{"compound": "fluorinated monoclinic HfO₂(1̄11) at a coverage of 18.3 F nm⁻²", "system": "one impact of a neutral 5 eV F atom, normal incidence, aimed 0.1 Å from the highest Hf atom, on a line passing 0.54 Å from an F 1.8 Å above the top and 0.10 Å from an Hf at the top, slab at 0 K, at the moment of greatest force on the projectile", "method": "r²SCAN", "remark": "not checked against measurements; one trajectory, not a mean", "system potential energy measured from that of the unperturbed target and the free projectile [eV]": 2.34}
{"compound": "RhCl/RhSi(011) (MnP-type, b < a < c setting, Si-terminated) with 7.6 Cl/nm² preadsorbed", "system": "1.58 nm² surface supercell", "method": "RPBE//rev-vdW-DF2", "remark": "the same calculation in rev-vdW-DF2 missed its lab check on clean surfaces; the surface itself rearranges; the layer rearranges into a higher form than its reference, and a lower one may exist", "ΔEf (vs. Rh(s), HCl(g), H₂(g)) [eV]": 1.02}
{"compound": "c-In₂O₃", "system": "N substituting for O, charge +3, C1 symmetry, local vibrational mode: the only one, mainly a stretch of O-N", "method": "HSE06 at r2SCAN's lattice", "remark": "its lab check passed, but had no case like this", "harmonic frequency ω [cm-1]": 1481}
{"compound": "α-cristobalite SiO₂(101) at a hydroxyl coverage of 4.9 nm⁻² (one OH per silanol Si)", "system": "reaction O-Si(SiCl3)Cl2* + glycol → O-Si(SiCl3)Cl(OCH2CH2OH)* + HCl (co-reactant's ligand exchange; following O-H* + Si2Cl6 → O-Si(SiCl3)Cl2* + HCl; the grafted Si is bonded to one O of the surface; SiCl3 = trichlorosilyl), 1.63 nm² surface cell", "method": "r2SCAN+rVV10", "remark": "this method missed its lab check on barriers; a higher saddle may lie on the way", "Ea (from the adsorbed state) [eV]": 0.61, "energy of the activated complex with the isolated reactants taken as zero [eV]": -0.49, "reverse barrier from the adsorbed products [eV]": 0.44, "overall kinetic barrier (largest E_later − E_earlier over all pairs of states, counting desorption) [eV]": 0.68}
{"compound": "gaseous Zr(OMe)3(OSiMe3)⁺", "system": "doublet, cation of: trimethoxo(trimethylsiloxo)zirconium", "method": "ωB97X-D3(BJ)", "distance from the Zr centre to the nearest ligand O atom [Å]": 1.898, "longest centre–ligand distance r_max(Zr–O) [Å]": 2.062, "smallest angle subtended at zirconium by two bonded oxygen atoms [deg]": 101, "widest O–Zr–O angle [deg]": 113}
{"compound": "parallel bilayer of CdI2-type ZnBr2 on PtSe2 in AbC CaB stacking", "system": "sites labeled bottom to top, uppercase for anions and lowercase for cations, strained to the same lattice parameter", "method": "rev-vdW-DF2", "remark": "not checked against measurements; sensitive to the choice of valence shells", "E_rel (reference: AbC AbC stacking) [meV per unit cell]": 65.04, "spacing of the atomic planes bounding the van der Waals gap [Å]": 3.796}
{"compound": "clean TiN(100) surface", "system": "ordered monolayer of the thiol C6H5F9S (R-SH → RS* + ½ H2, R = 1H,1H,2H,2H-perfluorohexyl), areal density 3.2 nm⁻², 2-molecule supercell", "method": "rev-vdW-DF2", "number of gauche defects in the chains [per cell]": 0, "mean molecule–substrate bond count [per molecule]": 2, "mean bonding distance between sulfur in the molecule and titanium in the surface [Å]": 2.63}
{"compound": "GaSb (F-43m) with Zn on 3.12% of the Ga sites (5.5×10²⁰ cm⁻³)", "system": "periodic array of neutral dopants, at the undoped r2SCAN+rVV10 lattice", "method": "r²SCAN", "remark": "the same calculation in HSE06 missed its lab check", "spin-orbit-induced change in the Drude effective mass of the dopant-free host with the same number of holes in rigid bands [%]": 27}
{"compound": "diffusion of S toward the bulk at the stepped Mo(321) surface", "system": "1.8 S per nm², inward diffusion, most stable site on the surface to most stable site at 2.15–4.3 Å depth", "method": "rev-vdW-DF2", "remark": "not checked against measurements; the saddle leads to a state with a displaced host atom", "overall electronic energy barrier (w/o ZPVE) [eV]": 6.57}
{"compound": "the aqueous cleavage of the Si-O bond of SiF3-OAl(OH)3⁻ (a cluster model of a silicate of Al) by water", "system": "3 further explicit waters, in pure water, associative path", "method": "LC-ωPBE-D3(BJ)/SMD//B3LYP-D4", "remark": "this method missed its lab check; the change with temperature is unreliable; the metal has fewer neighbors than in many solids, so may react far more easily than its film; the metal may hold too few waters; forms with a further bridge, which can be much lower, were left out", "log10 of the per-bond transition state theory rate in s⁻¹ at 80 °C in pure H2O": 3.8, "log10 of the per-bond transition state theory rate in s⁻¹ at 160 °C in pure H2O": 3.5}
{"compound": "IrAl", "space_group": "Pm-3m", "system": "Zn on Ir's site", "method": "optB86b-vdW on r2SCAN geometries", "remark": "not checked against measurements", "dissolution energy of Zn with elemental bulk Zn and Ir as reference states [eV]": 1.91}
{"compound": "glassy Ga₂O₃", "system": "one triplet O2 molecule, solute at rest in its lowest-energy site in one amorphous cell, centred 0.79 Å from the nearest atom of the solute-free host, minimum solute–host separation r(O–O) = 2.45 Å", "method": "r2SCAN+rVV10", "remark": "a learned potential made the glass; bonds of the glass change; the search can miss sites where the gas takes an electron or reacts", "ω_harm of the guest (highest mode, fixed host) [cm-1]": 1570, "2nd highest harmonic frequency of the guest (host atoms fixed) [cm-1]": 270, "harmonic wavenumber ν̃ of the 3rd highest guest mode in a rigid glass matrix [cm-1]": 260, "4th highest harmonic vibrational wavenumber of the guest in the rigid glass [cm-1]": 160, "5th highest harmonic vibrational wavenumber of the guest in the rigid glass [cm-1]": 130, "6th highest harmonic vibrational wavenumber of the guest in the rigid glass [cm-1]": 90}
{"compound": "decomposition of SiBr₃* into SiBr₂* and Br* over the Mo/Si-terminated (110) facet of MoSi₂ in its tetragonal phase", "method": "harmonic transition-state theory on rev-vdW-DF2", "remark": "this method missed its lab check on barriers", "log10(k1/s⁻¹), forward step, T = 200 °C": 11.1, "log10(k1/s⁻¹), forward step, T = 300 °C": 11.3, "log10(k1/s⁻¹), forward step, T = 400 °C": 11.5, "log₁₀(k_−1/s⁻¹), reverse step, per site with θ = 1 for each reacting adsorbate, T = 300 °C": 7.4}
{"compound": "hafnon (HfSiO₄)", "system": "Sn substituting for Hf, charge -1, spin 1/2, about D2d symmetry, nucleus: O with 1 Si at 1.61 Å, 1 Hf at 2.08 Å and 1 Sn at 2.39 Å, 2.39 Å from the atom with the most spin, mean of 4 alike", "method": "HSE06", "remark": "this charge is never the stable one", "integrated p spin density inside the atomic PAW sphere [electrons]": 0.029}
{"compound": "HCO on Ru(0001) with 1.3 DMBD nm⁻² preadsorbed", "system": "1.59 nm² cell, dmbd: 2,3-dimethylbutadiene", "method": "optB88-vdW//rev-vdW-DF2", "remark": "the same calculation in rev-vdW-DF2 missed its lab check on clean surfaces; an adsorbed state may be short-lived; the clean surface's cell may differ in width", "adsorption energy relative to that on the clean surface (positive = destabilized) [eV]": -0.01}
{"compound": "4H-SiC", "system": "F–Si complex (Fᵢ–Si_C), 4H polytype, charge +1, on the C site with 4 Si at 1.89 Å, atom: Si with 1 F at 1.64 Å and 3 Si at 2.11 to 2.16 Å, part of the defect", "method": "PBEsol ΔSCF on r2SCAN geometries", "remark": "such values missed their lab check; the frozen core may make Si's shifts 10 to 20% too large", "Si 2p core-level binding energy shift relative to the average over Si sites in the perfect crystal [eV]": -0.87}